{"compound": "methyl-functionalized amorphous SiO2 (model of SiOCH) with 2.8 Si-CH3/nm² and 1.4 OH/nm²", "system": "reaction [C5H15N2Si]* + Ru(tmm)(CO)3 → [C5H15N2Si]Ru(tmm)(CO)2* + CO (Ru(tmm)(CO)3 = tricarbonyl(trimethylenemethane)ruthenium) at a full inhibitor layer of tris(dimethylamino)(methyl)silane (bound by SiMe(NMe2)3 + H* → SiC5H15N2* + C2H7N; 0.7 per nm²), simulation cell cross-section 1.45 nm²", "method": "HSE06-D3(BJ)//r2SCAN+rVV10", "remark": "not checked against measurements; an unconfirmed saddle; one patch of a glass that a learned potential made; the slab may have a lower form", "transition-state energy relative to the separated reactants [eV]": 1.51, "reaction barrier from the adsorbed state [eV]": 2.14}
{"compound": "organosilicate glass (SiCOH) with one methyl group to three Si (modelled as Si30C10O55H30)", "system": "reaction Si-CH3 + NH3 → Si-NH2 + CH4 of one molecule with one Si-CH3 bond, at one 1.83 Å bond picked for a low transition state, with the attacked Si bonded to 3 O and 1 C, and the leaving C to 3 H and 1 Si at angles of 110°, 111° and 112° to the bond", "method": "r2SCAN on r2SCAN+rVV10 geometries", "remark": "barely checked against measurements; the glass is a bond-switching model; probably about 0.2 eV too low, to judge by coupled cluster on molecules", "transition-state energy relative to the gas-phase molecule and pristine glass [eV]": 2.12, "barrier to reaction from the molecule's energetically most favourable state beside the bond [eV]": 1.83}
{"compound": "bare W(110) surface", "system": "reaction Mo(NtBu)2(NMe2)2 → Mo(NtBu)2(NMe2)* + NMe2* (Mo(NtBu)2(NMe2)2 = bis(tert-butylimido)bis(dimethylamido)molybdenum) at a full inhibitor layer of acetic acid (bound by AcOH → C2H3O2* + ½ H2; 7.4 per nm²), less one molecule per cell,, simulation cell cross-section 1.48 nm²", "method": "rev-vdW-DF2//r2SCAN+rVV10", "remark": "not checked against measurements; from a constrained structure, not a true saddle; the inhibitors move aside, over an unknown barrier", "transition-state energy relative to the separated reactants [eV]": 4.34, "reaction barrier from the adsorbed state [eV]": 4.85, "ETS(inhibited) − ETS(uninhibited), each at its best site [eV]": 9.09}
{"compound": "bare Mo(110)", "system": "reaction Mo(NtBu)2(NMe2)2 → Mo(NtBu)(NMe2)2* + NtBu* (Mo(NtBu)2(NMe2)2 = bis(tert-butylimido)bis(dimethylamido)molybdenum) at a full inhibitor layer of acetylacetone (enol) (bound by Hacac → C5H7O2* + ½ H2; 3.3 per nm²), 1.54 nm² cell", "method": "optB88-vdW//r2SCAN+rVV10", "remark": "not checked against measurements; from a constrained structure, not a true saddle; its electronic state is in doubt; the inhibitors move aside, over an unknown barrier", "transition-state energy relative to the separated reactants [eV]": 5.61, "reaction barrier from the adsorbed state [eV]": 6.60, "ETS(inhibited) − ETS(uninhibited), each at its best site [eV]": 9.83}
{"compound": "amorphous Al2O3 surface with an OH density of 7.2 nm⁻²", "system": "reaction O-H* + Ru(EtCp)2 → O-Ru(EtCp)* + EtCpH (Ru(EtCp)2 = bis(ethylcyclopentadienyl)ruthenium), simulation cell cross-section 1.11 nm²", "method": "ωB97M-V//r2SCAN+rVV10", "remark": "r2SCAN+rVV10 missed its lab check on barriers; one patch of a glass that a learned potential made; the slab has a lower form", "transition-state energy relative to the separated reactants [eV]": 1.03}
{"compound": "Cu2O(100) with 5.6 bridging OH per 100 Å² (model for the native oxide on copper)", "system": "reaction Hf(NMe2)4 → Hf(NMe2)3* + NMe2* (Hf(NMe2)4 = tetrakis(dimethylamido)hafnium) at a full inhibitor layer of aniline (bound by aniline + OH* → C6H6N* + H2O; 4.2 per nm²), less one molecule per cell,, simulation cell cross-section 1.43 nm²", "method": "HSE06-D3(BJ)//r2SCAN+rVV10", "remark": "not checked against measurements; the top may be a constrained point on the way into the layer", "transition-state energy relative to the separated reactants [eV]": 1.26}
{"compound": "amorphous Si42C10O64 cell representing H-free SiOC with 9 at.% C", "system": "reaction Si-O + H2O → Si-OH + H-O of one molecule with one Si-O bond, single reaction site chosen for low ETS and low E_product, 1.68 Å bond, first shell of attacked Si: 3 O and 1 C, of leaving O: 2 Si, θ(Si–O–Si) = 125°", "method": "rev-vdW-DF2 on r2SCAN+rVV10 geometries", "remark": "barely checked against measurements; the glass is a bond-switching model; probably about 0.2 eV too low, to judge by coupled cluster on molecules", "transition-state energy relative to the gas-phase molecule and pristine glass [eV]": -0.04, "barrier to reaction from the molecule's energetically most favourable state beside the bond [eV]": 0.46}
{"compound": "bare Ru(0001) surface", "system": "reaction Ru(tmm)(CO)3 → Ru(tmm)(CO)2* + CO* (Ru(tmm)(CO)3 = tricarbonyl(trimethylenemethane)ruthenium) at a full inhibitor layer of aniline (bound by aniline → C6H6N* + ½ H2; 1.9 per nm²), simulation cell cross-section 1.57 nm²", "method": "rev-vdW-DF2//r2SCAN+rVV10", "remark": "not checked against measurements", "transition-state energy relative to the separated reactants [eV]": -3.21, "reaction barrier from the adsorbed state [eV]": 0.12, "ETS(inhibited) − ETS(uninhibited), each at its best site [eV]": 0.12, "reaction energy to the adsorbed products, relative to the separated reactants [eV]": -3.57}
{"compound": "amorphous Si3N4 network", "system": "reaction Si-N + NH3 → Si-NH2 + H-N of one molecule with one Si-N bond, attack on Si bonded to 4 N, cleaving one typical 1.84 Å bond to N that links 3 Si, at 102° and 118° to that bond", "method": "r2SCAN on r2SCAN+rVV10 geometries", "remark": "barely checked against measurements; a learned potential made the glass; other bonds change too; probably about 0.2 eV too low, to judge by coupled cluster on molecules; the highest of 2 saddles; a higher saddle may lie on the way", "transition-state energy relative to the gas-phase molecule and pristine glass [eV]": 2.63}
{"compound": "bare TiN(100)", "system": "reaction MoO2Cl2 → MoO2Cl* + Cl* at a full inhibitor layer of ethanethiol (bound by EtSH → C2H5S* + ½ H2; 5.0 per nm²), 1.78 nm² cell", "method": "optB88-vdW//r2SCAN+rVV10", "remark": "not checked against measurements; from a constrained structure, not a true saddle", "transition-state energy relative to the separated reactants [eV]": -1.65, "ETS(inhibited) − ETS(uninhibited), each at its best site [eV]": 1.83}
{"compound": "hydroxylated monoclinic ZrO2(-111), with 4.5 bridging OH per nm²", "system": "reaction [C4H9O]* + Ru(tmm)(CO)3 → [C4H9O]Ru(tmm)(CO)2* + CO (Ru(tmm)(CO)3 = tricarbonyl(trimethylenemethane)ruthenium) at a full inhibitor layer of butanal (bound by butanal + H* → C4H9O*; 3.0 per nm²), 1.33 nm² cell", "method": "HSE06-D3(BJ)//r2SCAN+rVV10", "remark": "not checked against measurements; an unconfirmed saddle", "transition-state energy relative to the separated reactants [eV]": 1.57, "reaction barrier from the adsorbed state [eV]": 2.20}
{"compound": "clean C54-TiSi2(001) surface", "system": "reaction HfCp2Me2 → Hf(C5H5)2Me* + Me* (with further changes of bonds; HfCp2Me2 = bis(cyclopentadienyl)dimethylhafnium), simulation cell cross-section 1.57 nm²", "method": "optB88-vdW//r2SCAN+rVV10", "remark": "r2SCAN+rVV10 missed its lab check on barriers; a lower path may exist; the slab has a lower form", "transition-state energy relative to the separated reactants [eV]": -0.76}
{"compound": "hydrogenated amorphous silicon (a-Si:H) containing 10% hydrogen (H12Si108 supercell)", "system": "reaction Si-Si + HF → Si-F + H-Si of one molecule with one Si-Si bond, at one 2.43 Å bond picked for a low product, with the attacked Si bonded to 4 Si, and the leaving Si to 4 Si at angles of 62°, 91° and 119° to the bond", "method": "r2SCAN on r2SCAN+rVV10 geometries", "remark": "barely checked against measurements; a learned potential made the glass; other bonds change too; some cells of the glass have a lower form; probably about 0.2 eV too low, to judge by coupled cluster on molecules; the highest of 2 saddles", "transition-state energy relative to the gas-phase molecule and pristine glass [eV]": 0.37}
{"compound": "amorphous HfO2 surface with an OH density of 6.7 nm⁻²", "system": "reaction O-[C4H12NSi]* + Hf(NMe2)4 → O-Hf(NMe2)3* + [C4H12NSi]NMe2 (Hf(NMe2)4 = tetrakis(dimethylamido)hafnium) at a full inhibitor layer of bis(dimethylamino)dimethylsilane (bound by SiMe2(NMe2)2 + H* → SiC4H12N* + C2H7N; 1.7 per nm²), simulation cell cross-section 1.19 nm²", "method": "ωB97M-V//r2SCAN+rVV10", "remark": "not checked against measurements; a higher saddle may lie on the way; an unconfirmed saddle; one patch of a glass that a learned potential made; other bonds change too", "transition-state energy relative to the separated reactants [eV]": 0.62, "reaction barrier from the adsorbed state [eV]": 1.66}
{"compound": "amorphous TiO2 surface with an OH density of 4.1 nm⁻²", "system": "reaction [C2H5O]* + Ru(tmm)(CO)3 → [C2H5O]Ru(tmm)(CO)2* + CO (Ru(tmm)(CO)3 = tricarbonyl(trimethylenemethane)ruthenium) at a full inhibitor layer of ethanol (bound by EtOH + OH* → C2H5O* + H2O; 4.1 per nm²), simulation cell cross-section 1.46 nm²", "method": "r2SCAN+rVV10", "remark": "not checked against measurements; an unconfirmed saddle; one patch of a glass that a learned potential made", "transition-state energy relative to the separated reactants [eV]": 1.03, "reaction barrier from the adsorbed state [eV]": 1.73}
{"compound": "clean Ge(001) 2×1", "system": "reaction AsH3(g) → AsH2* + H* (dissociative adsorption; AsH2 goes to the Ge atom and H to the Sn atom) at neighbouring atoms of two dimers in one row (bare Ge and bare Sn), periodic surface cell, 2.56 nm²", "method": "r2SCAN+rVV10", "remark": "this method missed its lab check on barriers", "transition-state energy relative to the separated reactants [eV]": -0.23, "reverse barrier [eV]": 0.89}
{"compound": "wurtzite CoO(0001) with 5.7 bridging OH per nm² (a model of native cobalt oxide)", "system": "reaction MoCl5 → MoCl4* + Cl* at a full inhibitor layer of acetylacetone (enol) (bound by Hacac + OH* → C5H7O2* + H2O; 2.8 per nm²), less one molecule per cell,, simulation cell cross-section 1.40 nm²", "method": "optB88-vdW//r2SCAN+rVV10", "remark": "not checked against measurements; this method nearly closes the oxide's gap", "transition-state energy relative to the separated reactants [eV]": -3.39, "ETS(inhibited) − ETS(uninhibited), each at its best site [eV]": 0.57}
{"compound": "amorphous ZrSiO4", "system": "reaction Si-O + H2O → Si-OH + H-O of one molecule with one Si-O bond, at one 1.67 Å bond picked as typical, with the attacked Si bonded to 4 O, and the leaving O to 1 Si and 2 Zr at angles of 126° and 129° to the bond", "method": "r2SCAN on r2SCAN+rVV10 geometries", "remark": "barely checked against measurements; a learned potential made the glass; other bonds change too; probably about 0.2 eV too low, to judge by coupled cluster on molecules; the search is unsure in glasses with a metal; the attacked bond doesn't fully break", "transition-state energy relative to the gas-phase molecule and pristine glass [eV]": 1.42}
{"compound": "hydrogenated a-SiCN containing 39 atom % H (Si36N22C28H54 supercell)", "system": "reaction Si-C + H2 → Si-H + H-C of one molecule with one Si-C bond, attack at the Si of one SiN2C2 unit, 1.95 Å bond picked for low saddle-point energy, leaving C attached to 1 H and 3 Si at 85°, 108° and 122° to this bond", "method": "r2SCAN+rVV10", "remark": "barely checked against measurements; the glass is a bond-switching model; probably about 0.2 eV too low, to judge by coupled cluster on molecules", "transition-state energy relative to the gas-phase molecule and pristine glass [eV]": 1.82, "barrier to reaction from the molecule's energetically most favourable state beside the bond [eV]": 1.96}
{"compound": "bare Cu(111) surface", "system": "reaction [C2H3O2]* + Hf(NEtMe)4 → NEtMe* + [C2H3O2]Hf(NEtMe)3* (Hf(NEtMe)4 = tetrakis(ethylmethylamido)hafnium) at a full inhibitor layer of acetic acid (bound by AcOH → C2H3O2* + ½ H2; 6.7 per nm²), less one molecule per cell,, simulation cell cross-section 1.48 nm²", "method": "rev-vdW-DF2//r2SCAN+rVV10", "remark": "not checked against measurements; an unconfirmed saddle", "transition-state energy relative to the separated reactants [eV]": 1.23, "reaction barrier from the adsorbed state [eV]": 1.86}
{"compound": "amorphous As2Se3 network", "system": "reaction As-As + H2O → As-OH + H-As of one molecule with one As-As bond, at one 2.57 Å bond picked for a low transition state and for a low product, with the attacked As bonded to 2 Se and 1 As, and the leaving As to 2 Se and 1 As at angles of 97° and 98° to the bond", "method": "r2SCAN on r2SCAN+rVV10 geometries", "remark": "barely checked against measurements; a learned potential made the glass; probably about 0.2 eV too low, to judge by coupled cluster on molecules; a higher saddle may lie on the way", "transition-state energy relative to the gas-phase molecule and pristine glass [eV]": 1.08, "barrier to reaction from the molecule's energetically most favourable state beside the bond [eV]": 1.23}
{"compound": "amorphous WO3 with 4.1 OH/nm² (model of the native oxide on W)", "system": "reaction [C4H10O3P]* + Ru(tmm)(CO)3 → [C4H10O3P]Ru(tmm)(CO)2* + CO (Ru(tmm)(CO)3 = tricarbonyl(trimethylenemethane)ruthenium) at a full inhibitor layer of butylphosphonic acid (bound by BuPO3H2 + OH* → PC4H10O3* + H2O; 1.4 per nm²), less one molecule per cell,, simulation cell cross-section 1.46 nm²", "method": "r2SCAN+rVV10", "remark": "not checked against measurements; an unconfirmed saddle; one patch of a glass that a learned potential made", "transition-state energy relative to the separated reactants [eV]": 1.51, "reaction barrier from the adsorbed state [eV]": 2.27}
{"compound": "amorphous Ta2O5 surface with an OH density of 4.7 nm⁻²", "system": "reaction O-H* + HfCl4 → O-HfCl3* + HCl at a full inhibitor layer of (dimethylamino)trimethylsilane (bound by SiMe3(NMe2) + H* → SiC3H9* + C2H7N; 3.9 per nm²), less one molecule per cell,, simulation cell cross-section 1.27 nm²", "method": "rev-vdW-DF2//r2SCAN+rVV10", "remark": "not checked against measurements; one patch of a glass that a learned potential made; the slab has a lower form", "transition-state energy relative to the separated reactants [eV]": 0.33, "reaction barrier from the adsorbed state [eV]": 0.93, "ETS(inhibited) − ETS(uninhibited), each at its best site [eV]": 1.47, "reaction energy to the adsorbed products, relative to the separated reactants [eV]": 0.27, "overall energy change of reaction from isolated reactants to isolated products [eV]": -0.18}
{"compound": "amorphous SiN:H containing 20 at.% hydrogen (modeled as Si44N62H26)", "system": "reaction Si-N + CH3OH → Si-OCH3 + H-N of one molecule with one Si-N bond, one representative 1.74 Å bond, attacked Si coordinated by 1 H and 3 N, leaving N by 3 Si at 111° and 126° to that bond", "method": "rev-vdW-DF2 on r2SCAN+rVV10 geometries", "remark": "barely checked against measurements; the glass is a bond-switching model; probably about 0.2 eV too low, to judge by coupled cluster on molecules; the attacked bond doesn't fully break", "transition-state energy relative to the gas-phase molecule and pristine glass [eV]": 2.62, "barrier to reaction from the molecule's energetically most favourable state beside the bond [eV]": 1.07}